Si-terminated C54 TiSi2(010) with one adsorbed O atom per cell, cut with its top layer 0.72 Å above the next (Ti) layer, 163 Å² surface cell, with a the shortest axis and c the longest by r2SCAN (remark: the bare face reconstructs in this cell) -> d(Si–O), mean over bonds between added atoms and substrate 1.64 Å, d(Ti–O), mean over bonds between added atoms and substrate 1.88 Å